formula  space group  functional  net magnetization [μB/atom]
CsKSc2I6  P-6  r2SCAN+rVV10  0.00
Mn3LiO6  C2/m, No. 12  r2SCAN+U  0.00
LaIrH6  R-3m  GGA-PBE  0.00
2H-tungsten sulfoselenide  -  r2SCAN+D4  0.00